First-principles data

H elimination from adsorbed cyclo[C(CHCH)CHCHCHCH] to adsorbed cyclo[C(CHC)CHCHCHCH] plus adsorbed H on the Al-terminated RuAl(100) surface; optB88-vdW//rev-vdW-DF2 (remark: not checked against measurements); reaction energy (each species adsorbed separately): 0.79 eV
clean ruthenium (0001) surface, reaction MoO2Cl2 → MoOCl* + O* + Cl* (in which further bonds part too), A = 1.01 nm² per cell; r²SCAN+rVV10 (remark: not checked against measurements; other bonds change too); reaction energy (from the separated reactants to the adsorbed products): -3.70 eV
the reaction Cu(CH3N(CH3)CH2CH(CH2)O)* → Cu* + CH3N(CH3)CH2CH(CH2)O* on Al-terminated θ-CuAl2(001); RPBE//rev-vdW-DF2 (remark: this method puts whole depositions too far uphill; the surface itself rearranges); reaction energy (each species adsorbed separately): -0.01 eV
amorphous HfO2 with 6.7 OH per nm², reaction O-H* + InMe3 → O-InMe2* + CH4 (InMe3 = trimethylindium), 1.19 nm² cell; rev-vdW-DF2//r²SCAN+rVV10 (remark: not checked against measurements; one patch of a glass that a learned potential made); reaction energy (from the separated reactants to the adsorbed products): -1.76 eV; reaction energy (from the separated reactants to the separated products): -1.68 eV; desorption energy of the gaseous product: 0.08 eV
amorphous SiO2 with an areal OH density of 4.1 groups/nm², reaction O-H* + O-ZnMe* → (O)2Zn* + CH4 (later ligand exchange; following O-H* + ZnMe2 → O-ZnMe* + CH4; the grafted Zn is bonded to one O of the surface), A = 1.45 nm² per surface cell; r²SCAN+rVV10 (remark: not checked against measurements; one patch of a glass that a learned potential made); reaction energy (to the separated products, at the best site found): 0.02 eV
bare (001) face of TiSi2 in the C54 structure (Strukturbericht notation), reaction C3H9Si* + H2O → C3H10OSi + H* at a full inhibitor layer of (dimethylamino)trimethylsilane (bound by SiMe3(NMe2) → SiC3H9* + C2H6N*; 1.3 per nm²), A = 1.57 nm² per cell; rev-vdW-DF2//r²SCAN+rVV10 (remark: r2SCAN+rVV10 missed its lab check on layers' densities and losses; the slab has a lower form); reaction energy (from the separated reactants to the separated products): -0.33 eV
clean molybdenum (110) surface, reaction Mo(CO)6 → Mo(CO)5* + CO* at a full inhibitor layer of trimethylamine (bound by NMe3 → C3H8N* + ½ H2; 3.3 per nm²), less one molecule per cell,, A = 1.54 nm² per cell; r²SCAN+rVV10 (remark: not checked against measurements; the inhibitors move aside, over an unknown barrier); reaction energy (from the separated reactants to the adsorbed products): -5.07 eV
Mo(NH)I* → MoNI* + H* on the Mo/N-terminated β-Mo2N(001) surface; r²SCAN+rVV10//rev-vdW-DF2 (remark: this method puts whole depositions too far uphill; the program warned about an electronic state); reaction energy (each species adsorbed separately): -0.06 eV
Cl/Si0.5Ge0.5(100)-(2×1) at a coverage of one Cl on each dimer atom, etch step (*Ge)SiCl3 + *Ge-Cl → *Ge-*Ge + SiCl4(g), where the two that stay were already bonded before the step (SiCl4 leaving, with a neighbour's Cl; once the site has reacted with 2 HCl), initial d(Si-Cl) = 2.03, 2.03, 2.04 Å and d(Si-Ge) = 2.43 Å at the reacting Si, 2.43 Å bond broken, cell area 1.22 nm²; rev-vdW-DF2//r²SCAN+rVV10 (remark: not checked against measurements; includes the strain of a crowded layer; one random arrangement of the alloy); reaction energy (to the separated products, at the best site found): 0.33 eV
bare W(110), reaction HfCpCl3 → C5H4Cl3Hf* + H* (by C-H scission; HfCpCl3 = trichloro(cyclopentadienyl)hafnium), 1.13 nm² cell; rev-vdW-DF2//r²SCAN+rVV10 (remark: not checked against measurements); reaction energy (from the separated reactants to the adsorbed products): -3.53 eV
otherwise H-passivated Ge(110) surface, reaction CH3* + H* → CH4(g) (recombinative desorption) at two bonded surface atoms (Ge-CH3 and Sn-H), A = 1.36 nm² per surface cell; HSE06-D3(BJ)//r²SCAN+rVV10 (remark: not checked against measurements; the surface rearranged as it relaxed); reaction energy (to the separated products): 0.62 eV; reaction energy (to the adsorbed products, before desorption): 0.42 eV; desorption energy of the gaseous product: 0.20 eV
reaction TiCpNCl* → TiCpN* + Cl* on N/Ti-terminated TiN(100); RPBE//rev-vdW-DF2 (remark: this method puts whole depositions too far uphill); reaction energy (each species adsorbed separately): 0.65 eV
otherwise clean Si(001)-2×1, with one As atom in the nearest like top site that isn't bonded to the site, reaction H* + H* → H2(g) (recombinative desorption) at neighbouring atoms of two dimers in one row (Si-H and Si-H), 2.36 nm² cell; rev-vdW-DF2//r²SCAN+rVV10 (remark: not checked against measurements; a bare dimer is flat rather than buckled in some state); reaction energy (to the separated products): 1.60 eV; reaction energy (to the adsorbed products, before desorption): 1.98 eV
elementary step *PF → *F + *P on Ir(111); RPBE//rev-vdW-DF2 (remark: not checked against measurements); reaction energy (each species adsorbed separately): 0.64 eV
CHCC* → CH* + C2* on Co(0001); optB88-vdW//rev-vdW-DF2 (remark: not checked against measurements); reaction energy (each species adsorbed separately): 0.10 eV
a-Ta2O5 slab with 4.7 surface OH per nm², reaction Ru(tmm)(CO)3 → Ru(tmm)(CO)2* + CO (Ru(tmm)(CO)3 = tricarbonyl(trimethylenemethane)ruthenium) at a full inhibitor layer of acetylacetone (enol) (bound by Hacac + OH* → C5H7O2* + H2O; 3.1 per nm²), A = 1.27 nm² per cell; HSE06-D3(BJ)//r²SCAN+rVV10 (remark: not checked against measurements; one patch of a glass that a learned potential made; the slab has a lower form); reaction energy (from the separated reactants to the adsorbed products): 0.80 eV; reaction energy (from the separated reactants to the separated products): 0.88 eV
borosilicate glass (BSG) with 4 B atoms per 15 Si atoms (Si30B8O72 cell), reaction B-O + H2O → B-OH + H-O of one molecule with one B-O bond, one typical site, d(B–O) = 1.37 Å, ∠B–O–Si = 130°, attacked B coordination 3 O, leaving O coordination 1 B + 1 Si; rev-vdW-DF2 on r²SCAN+rVV10 geometries (remark: the same calculation in r2SCAN+rVV10 missed its lab check on reaction energies; the glass is a bond-switching model); reaction energy (from the free gas and the empty glass, negative if favourable): -0.31 eV
P-doped amorphous SiO2 (PSG) with eight Si atoms for every P atom (simulation cell Si32P4O74), reaction Si-O + H2 → Si-H + H-O of one molecule with one Si-O bond, for one 1.63 Å Si–O bond chosen for its low-energy transition state, attacked Si coordinated by 4 O, leaving O by 2 Si, Si–O–Si angle 127°; r²SCAN+rVV10 (remark: this method missed its lab check on reaction energies; the glass is a bond-switching model); reaction energy (from the free gas and the empty glass, negative if favourable): 0.93 eV
reaction TiCl4* + AlCl3* → AlCl4* + TiCl3* on the Al-terminated Al3Ti(110) surface; rev-vdW-DF2 (remark: this method puts whole depositions too far uphill); reaction energy (each species adsorbed separately): 0.73 eV
hydroxylated monoclinic ZrO2(-111), with 4.5 bridging OH per nm², carrying the product of O-H* + RuCp2 → O-Ru(C5H5)* + CpH, reaction Ru(C5H5)* + H2 → RuH(C5H5)* + H* (with that H on an atom that held the fragment), A = 1.33 nm² per cell; r²SCAN+rVV10 (remark: not checked against measurements; the precursor's own reaction is doubtful); reaction energy (from the separated reactants to the adsorbed products): -0.56 eV
OH-terminated a-WO3 (4.1 OH/nm²) as a model for tungsten native oxide, reaction O-H* + MoO2Cl2 → O-MoOCl2(OH)*, A = 1.46 nm² per cell; HSE06-D3(BJ)//r²SCAN+rVV10 (remark: not checked against measurements; one patch of a glass that a learned potential made); reaction energy (from the separated reactants to the adsorbed products): -0.86 eV
bond scission of adsorbed CHCHCHCCH that gives CHCCHCHC* and H* on copper (111); optB88-vdW//rev-vdW-DF2 (remark: not checked against measurements); reaction energy (each species adsorbed separately): 0.51 eV
reaction AlH(dmap)* → AlH* + dmap* on Al/Ni-terminated NiAl(110), dmap: 1-dimethylamino-2-propoxide; r²SCAN+rVV10//rev-vdW-DF2 (remark: this method puts whole depositions too far uphill); reaction energy (each species adsorbed separately): 0.93 eV
splitting of chemisorbed CH3C(CH)N into adsorbed CH3CCH and a nitrogen adatom on Si-terminated Mo3Si(110); rev-vdW-DF2 (remark: not checked against measurements); reaction energy (each species adsorbed separately): 0.80 eV
the reaction Rh(CH3C(O)CHC(CH2)O)(CO)2* → Rh(CO)2* + CH3C(O)CHC(CH2)O* on Rh(211); rev-vdW-DF2 (remark: this method puts whole depositions too far uphill); reaction energy (each species adsorbed separately): -0.23 eV
*CH3CH(CH3)NC(CH3)N → *CH3CH(CH2)NC(CH3)N + *H on the Al/Co-terminated CoAl(110) facet; r²SCAN+rVV10//rev-vdW-DF2 (remark: not checked against measurements; the slab's lower magnetic state isn't used); reaction energy (each species adsorbed separately): -0.89 eV
(2×1) Si(100) with H on every dimer atom, one each, etch step (*Ge)(*Si)(*SiH)SiH + H(g) → (*Si)(*SiH)SiH2 + *Ge• (H• breaking the Si-Ge back bond, from the Si side; Ge in place of one of the site's Si neighbours), surface area of 1.18 nm² per cell; HSE06-D3(BJ)//r²SCAN+rVV10 with a CCSD(T) cluster correction (remark: not checked against measurements); reaction energy (from the separated reactants to the product): -1.04 eV
dissociation of adsorbed SiH2CH3 to adsorbed CH3 and SiH2 on Sc/Si-terminated ScSi(010) (c < a < b setting); r²SCAN+rVV10//rev-vdW-DF2 (remark: not checked against measurements; the program warned about an electronic state); reaction energy (each species adsorbed separately): 0.02 eV
reaction Sc(MeCp)3* → Sc(cyclo[C(CH2)CHCHCHCH])(MeCp)2* + H* on Al/Sc-terminated Al3Sc(111); optB88-vdW//rev-vdW-DF2 (remark: this method puts whole depositions too far uphill; a bond is so stretched that an adsorbate may be little more than its pieces); reaction energy (each species adsorbed separately): -0.29 eV
elementary step CH3N(CH3)CHCHN(CH3)CH3* → CH3N(CH2)CHCHN(CH3)CH3* + H* on the Ni-terminated (100) surface of δ-Ni2Si (axes b < a < c); r²SCAN+rVV10//rev-vdW-DF2 (remark: not checked against measurements); reaction energy (each species adsorbed separately): 0.15 eV
CH3NH2(ads) → CH3(ads) + NH2(ads) on mixed-terminated (Hf/N) HfN(100); optB88-vdW//rev-vdW-DF2 (remark: not checked against measurements; the program warned about an electronic state); reaction energy (each species adsorbed separately): -1.15 eV
otherwise hydrogen-covered germanium (001)-(2×1) surface, reaction Si3H8(g) → Si2H5* + SiH3* (dissociative adsorption) at the two atoms of one dimer (bare Ge and bare Ge), A = 2.56 nm² per surface cell; r²SCAN+rVV10 (remark: not checked against measurements; one fragment hasn't reached its own site; other bonds change too); reaction energy (from the separated reactants to the product): -0.46 eV